We ran r2SCAN + spin-orbit coupling on BaCu2O2 [I41/amd] and found that its intrinsic carrier concentration at 900 K is 8e+15 cm^-3.

When scheelite-type HfSiO4 [I41/a] (at 300 K) is calculated with DFT (r2SCAN), the a-axis lattice thermal conductivity of a single 100 nm grain is 9.2 W/(m·K), the b-axis lattice thermal conductivity of a single 100 nm grain is 9.2 W/(m·K) and the lattice thermal conductivity along the c axis within a single 100 nm grain is 6.7 W/(m·K).

When CuScSeS [C2/m] is calculated with DFT (r2SCAN), the E_above_hull is 1 meV per atom, the atomisation energy per atom is 4.74 eV per atom and the mass density is 4.65 g/cm3.

We ran DFT (r2SCAN) on Al2SnO4F2 [Pnma] and found that its root-mean-square displacement of oxygen atoms along a at 298 K is 0.076 Å, its r.m.s. amplitude of vibration of oxygen parallel to the b axis at 298 K is 0.070 Å, its root-mean-square displacement of oxygen along the c axis at 298 K is 0.080 Å, its root-mean-square displacement of fluorine atoms along a at 298 K is 0.089 Å, its r.m.s. amplitude of vibration of fluorine parallel to the b axis at 298 K is 0.088 Å and its root-mean-square displacement of fluorine along the c axis at 298 K is 0.093 Å.